Computed values

At the DFT-PBE level, neutral antisite Ru on the Ir sublattice in tetragonal TiRuIrAl in P4mm (32-atom cell, μ<sub>i</sub> = μ<sub>i</sub>(pure element)) (remark: doubtful: it includes the strain energy of another functional's geometry) shows an energy of formation of 0.03 eV.
At the PET-MAD-S 1.6+D3(BJ) (machine-learned potential) level, a neutral vacant B site in tetragonal B<sub>2</sub>Te<sub>5</sub> in I4/m (supercell size: 28 atoms, chemical potential limit: Te-rich) shows an energy of formation of 1.05 eV.
At the MACE-MPA-0 (machine-learned potential) level, neutral antisite Zr on the Hf sublattice (site 1 of 2) in orthorhombic Hf<sub>3</sub>ZrO<sub>8</sub> in Pmm2 (48-atom cell, μ<sub>i</sub> = μ<sub>i</sub>(pure element)) shows an energy of formation of 0.59 eV.
According to DFT-PBEsol, a neutral vacant Pt site in L11 PtCu (supercell size: 32 atoms, chemical potential limit: Cu-rich) has an energy of formation of 1.73 eV.
According to SevenNet-0 (machine-learned potential), a neutral Cu interstitial in hexagonal HgZnS<sub>2</sub> in P6<sub>3</sub>mc (32-atom cell, μ<sub>i</sub> = μ<sub>i</sub>(pure element)) has an energy of formation of 0.76 eV.
According to DFT-PBE, a neutral vacant Zn site in rhombohedral HgZnTe<sub>2</sub> in R3m (biaxially strained by +2.4% in the (0001) plane ({111} in cubic notation), cell of 28 atoms, elemental reference states) (remark: doubtful: it includes the strain energy of another functional's geometry) has an energy of formation of 1.87 eV.
At the DFT-PBE level, a neutral Li interstitial in tetragonal SrTiO<sub>3</sub> (40-atom cell, μ<sub>i</sub> = μ<sub>i</sub>(pure element)) (remark: doubtful: it includes the strain energy of another functional's geometry) shows an energy of formation of 1.19 eV.
According to MACE-MPA-0 (machine-learned potential), a neutral vacant O site in cristobalite-like BPO<sub>4</sub> (30-atom cell, μ<sub>i</sub> = μ<sub>i</sub>(pure element)) has an energy of formation of 4.88 eV.
At the DFT-r2SCAN level, a neutral B interstitial in HfZrCN in P4/mmm (32-atom cell, from the pure elements) shows an energy of formation of 4.75 eV.
At the SevenNet-0+D3(BJ) (machine-learned potential) level, neutral antisite Te on the S sublattice (site 1 of 3) in trigonal WMoS<sub>3</sub>Te in P3m1 (24-atom cell, μ<sub>i</sub> = μ<sub>i</sub>(pure element)) shows an energy of formation of 1.34 eV.
At the PET-MAD-S 1.6 (machine-learned potential) level, a neutral vacant Sn site (site 2 of 4) in trigonal SnGe in P3m1 (supercell size: 32 atoms, chemical potential limit: Sn-rich) shows an energy of formation of 2.65 eV.
According to SevenNet-l3i5 (machine-learned potential), a neutral vacant Zn site in rhombohedral MgZnO<sub>2</sub> in R-3m (biaxially strained by +2.4% in the (0001) plane ({111} in cubic notation), cell of 28 atoms, elemental reference states) has an energy of formation of 4.23 eV.
At the r2SCAN+rVV10 level, a neutral vacant S site (next to 1 Cd and 3 Hg) in rhombohedral CdHgS<sub>2</sub> in R3m (28-atom cell, μ<sub>i</sub> = μ<sub>i</sub>(pure element)) shows an energy of formation of 1.82 eV.
At the rev-vdW-DF2 level, a neutral Ta-on-Mo antisite (site 1 of 2) in TaWMo2S8 in P3m1 (36-atom cell, from the pure elements) shows an energy of formation of -0.51 eV.
According to DFT-PBE, a neutral Te vacancy in Zn4TeSe3 in P-43m (32-atom cell, from the pure elements) has an energy of formation of 2.88 eV.
At the MACE-MPA-0 (machine-learned potential) level, neutral antisite Nb on the Y sublattice (site 2 of 2) in monoclinic Y<sub>2</sub>TaNbO<sub>8</sub> in P2 (24-atom cell, μ<sub>i</sub> = μ<sub>i</sub>(pure element)) shows an energy of formation of 4.82 eV.